DFT results

formula & symmetry & case & theory & remark & result \\
\hline
Al4LaSr & Imm2 & - & r²SCAN & - & largest local moment 0.19 μ_B; saturation magnetisation μ_0M_s 0.08 T; absolute value of the spin polarization at E_F 61 % \\
Nb3Si & Pm-3m & (2 1 1)-oriented surface & r²SCAN & - & WF 4.24 eV \\
LaLi3I6 & C2/m & - & r2SCAN+rVV10 & - & ρ 4.39 g/cm3; decomposition energy (negative if stable) 37 meV per atom; cohesive energy 3.26 eV/atom \\
Ge knocked out of SiC at −2% strain & - & - & PBEsol & - & relaxation volume per defect pair 12.1 Å^3 \\
PtNa2O2 & Immm & - & r²SCAN & - & ρ 6.71 g/cm3; decomposition energy (negative if stable) -30 meV per atom; cohesive energy 3.95 eV/atom \\
TiCuLa3S7 & P6_3 & - & r²SCAN & - & atomic volume 23.1 A^3/atom \\
CrGa2GeO8 & Amm2 & - & r²SCAN & - & ρ 4.82 g/cm3; cohesive energy 4.79 eV/atom \\
Mo5N6 & P63/mcm & - & r²SCAN & - & magnetic moment 0.00 μB per atom \\
SrAs2O6 & P-31m & - & r²SCAN & - & atomic volume 12.5 A^3/atom \\
ThCu2Si2 & I4/mmm & (103) surface & r2SCAN+rVV10 & - & surface energy γ 1.53 J/m^2 \\
Ge-doped GaAs (1×10¹³ cm⁻³) under +0.44% strain & - & - & VASP (r2SCAN) & the next with an even envelope & ΔE to the next level 17.9 meV \\
ZnPbLi2O4 & I-4 & (1 1 2)-oriented surface & r2SCAN+rVV10 & may be polar & surface energy γ 1.46 J/m^2 \\
Pt2In3 & P63/mmc & (0001) surface & RPBE & - & energy of adsorption of COOH (GGA-RPBE) -0.32 eV \\
Th2SbN2 & I4/mmm & - & r²SCAN & - & magnetic moment 0.00 μB per atom \\
Ni2NdSb2 & Pnma & without spin polarization & r²SCAN & - & atomic volume 19.8 A^3/atom \\
4H polytype of SiC containing 10^20.5 Al dopant atoms/cm³ after 1450 °C growth in a 10^−1 bar hydrogen ambient with anion share 1 followed by annealing at 1200 °C & - & - & VASP (PBEsol with hybrid band edges) & hydrogen from H2 or its compound with the anion, whichever gives it the lower chemical potential & common logarithm of the number of holes per cubic centimeter 17.09; log10 of the compensating charge concentration in cm⁻³ 19.61; dopant supersaturation 0.706 eV \\
Cu2LiI3 & Cmc2_1 & - & r2SCAN+rVV10 & - & ρ 5.02 g/cm3; decomposition energy (negative if stable) 33 meV per atom; cohesive energy 2.93 eV/atom \\
TlBiF8 & Cmmm & - & r²SCAN & or more & highest hole effective mass in any crystal direction 50 m0 \\
Pt2SmB2C & P4/mmm & - & r²SCAN & 4f moments left out & magnetic moment 0.00 μB per atom \\
Pd2Cu5 & P6/mmm & - & PBE & - & ρ 9.60 g/cm3; decomposition energy (negative if stable) 78 meV per atom; cohesive energy 3.60 eV/atom; N(E_F) 0.38 per eV per atom \\
NiAs-type magnesium selenide & - & - & r2SCAN+rVV10 & - & atomic volume 20.4 A^3/atom \\
PbBr3 & P2_1/c & - & r2SCAN+rVV10 & - & atomic volume 32.1 A^3/atom \\
Heusler SnTiRu2 & - & - & r2SCAN+rVV10 & - & theoretical bandgap 0.15 eV \\
Si: the Si(001) surface with 6 F added, structure 49c93b & - & - & our DFT code (PBEsol) & - & relative energy (starting structure = 0) 0.93 eV \\